Calculated properties

Compound & Symmetry & System & Theory & Remark & Result \\
\hline
Al-site Cu at the symmetric tilt grain boundary with (112) boundary plane and [1-10] tilt axis in θ-CuAl2 & - & Γ = 1/0.83 nm⁻² (antisite atoms) & RPBE & not checked against measurements & lowest segregation energy, referenced to a substitutional site in bulk CuAl2 (negative values favour segregation) -0.66 eV \\
clean Si(001)-2x1 & - & reaction AsH2C(CH3)3(g) → AsHC(CH3)3* + H* (dissociative adsorption) at neighbouring atoms of two dimers in one row (bare Ge and bare Ge), 2.36 nm² surface cell & RPBE//r2SCAN+rVV10 & not checked against measurements; the path was followed in a higher electronic state & overall reaction energy, from the separated reactants to the product -0.50 eV \\
Cu atom inserted into amorphous In2O3 & - & E_F = (E_VBM + E_CBM)/2 & r²SCAN & not checked against measurements; a learned potential made the glass & minimum-energy charge state q 2 e \\
W segregant at the Ta-terminated Mo(110)/WC-type TaN(0001) coincidence interface & - & interfacial solute density of one atom per 1.05 nm², 15:14 surface cells in coincidence at 0.4°, TaN side strained by 1.4% and -0.7% & r²SCAN & this method missed its lab check; an idealized interface, with no sites tried inside the TaN; the host has moments that may be an artifact & change in ideal work of separation per segregant atom, Rice-Wang thermodynamic model, segregant on the TaN fracture surface (negative if embrittling) 1.64 eV; change in work of separation per unit area, solute on the TaN fracture surface 0.25 J m⁻² \\
a-Si:H supercell of composition H12Si108 (hydrogen atomic fraction 10%) & - & reaction Si-H + H2 → Si-H + H2 of one molecule with one Si-H bond, cleaving one typical 1.5 Å bond, attacked Si center with r_Si–H = 1.50 Å and r_Si–Si = 2.33/2.35/2.48 Å, leaving H coordinated by 1 Si & r2SCAN on r2SCAN+rVV10 geometries & barely checked against measurements; a learned potential made the glass; other bonds change too; probably about 0.2 eV too low, to judge by coupled cluster on molecules & E_a (from the molecule's lowest state next to the bond) 2.26 eV \\
AlH(CH3)2Br* -> AlH(CH3)2* + Br* on γ-TiAl(110) with Al termination & - & - & rev-vdW-DF2 & this method puts whole depositions too far uphill; a bond is so stretched that an adsorbate may be little more than its pieces & energy of reaction with all species adsorbed separately 0.05 eV \\
ZrO2 & Pca21 & La on Zr's site & r2SCAN with HSE06 band edges & this method missed its lab check & highest thermodynamically stable charge state 1 e; minimum stable charge q_min -1 e \\
Al(CH3)3 adsorbed on the Mo(110) surface precovered with 7.1 × 10^14 F atoms/cm² & - & surface cell area 1.12 nm² & r2SCAN+rVV10//rev-vdW-DF2 & the same calculation in rev-vdW-DF2 missed its lab check on clean surfaces; the layer rearranges into a higher form than its reference, and a lower one may exist; an adsorbed state may be short-lived & weakening of adsorption relative to the clean surface (positive if weaker) 0.14 eV \\
hexagonal elemental ruthenium & P63/mmc, No. 194 & [1-210] step (for a miscut toward (10-10)) on the (10-11) surface, (20-21) vicinal slab, no reconstruction, step height 1 layer, terrace width 8.5 Å, short first interlayer spacing on the terrace, second-lowest-energy step-edge termination (PBEsol), minimum coordination number 6 at Ru, evaluated at the Ru site of coordination number 8 within 3.15 Å & PBEsol & - & z − z_bulk (z along the outward normal of the vicinal surface) -0.10 Å; average change from bulk in the lengths of bonds to neighboring atoms -1.6 %; centroid of the occupied d-projected DOS with respect to E_F -2.65 eV \\
single Co atom on freestanding pristine monolayer 1H-MoSe2 & - & - & HSE06+rVV10 on r2SCAN+rVV10 geometries & not checked against measurements & penetration barrier through the sheet from the landing site 0.61 eV \\
α-cristobalite SiO2(101) with a single-silanol density of 4.9 nm⁻² & - & reaction O-InMe2* + H → O-InMe(CH2)* + H2 (hydrogen abstraction by a radical; following O-H* + InMe3 → O-InMe2* + CH4; the grafted In is bonded to one O and one OH of the surface), 1.63 nm² supercell & transition-state theory on RPBE//r2SCAN+rVV10 & not checked against measurements & log10 of the pseudo-first-order rate constant (s⁻¹) for reaction of a free site with the gas at 1 Torr and 100 °C 2.8; log10 of the pseudo-first-order rate constant (s⁻¹) for reaction of a free site with the gas at 1 Torr and 200 °C 3.4; log10 of the pseudo-first-order rate constant (s⁻¹) for reaction of a free site with the gas at 1 Torr and 300 °C 3.9; log10 of the pseudo-first-order rate constant (s⁻¹) for reaction of a free site with the gas at 1 Torr and 400 °C 4.2 \\
layered hexagonal phase of GaN containing lithium at 12.5% and niobium at 12.5% of the cation sites, constrained to stay flat & - & σ = 0, single SQS configuration, Ga36Li6Nb6N48 & PBEsol & not checked against measurements & ΔE vs. wurtzite (B4) 183.6 meV per formula unit \\
amorphous phase of InGaZnO4 (270 K/ps quench) & - & Ga atom (neighbours O at 1.80, 1.82 and 1.83 Å; nearest metal Zn at 3.11 Å; 1.75 Å from the defect) with the most spin in its sphere at an O vacancy (charge +1; the missing O was bonded to 1 In, 1 Ga and 2 Zn; nearest metals Ga at 1.8 Å, Zn at 2.1 Å, In at 2.3 Å, Zn at 2.7 Å and Ga at 3.5 Å) & r²SCAN & a learned potential made the glass; it may ionize in a larger cell; this form is never the stable one in HSE06 & integrated s spin density within the atom's PAW sphere 0.053 electrons; p spin population ρ_p inside the atom's PAW sphere 0.065 electrons; d-orbital spin population in the atom's PAW sphere 0.011 electrons \\
perovskite LaAlO3 & - & (111) film at 0% biaxial strain, space group C2/c & r2SCAN+rVV10 & not checked against measurements; its symmetry isn't settled & O contribution to the valence band maximum 0.96; La character of the CBM 0.88; O character of the CBM 0.12 \\
Si3H8(a) → SiH3SiH2(a) + SiH3(a) at the Si-terminated CoSi2(111) surface & - & - & rev-vdW-DF2 & not checked against measurements; an adsorbed state has a lower form, perhaps behind a barrier; a bond is so stretched that an adsorbate may be little more than its pieces & energy of reaction with all species adsorbed separately -1.83 eV \\
gaseous WHF⁻ & - & quartet, anion of: fluorohydridotungsten & PBE0-D3(BJ)//ωB97X-D3(BJ) & a ground state's spin is unsure & ΔE_elec(sextet − quartet) -0.09 eV \\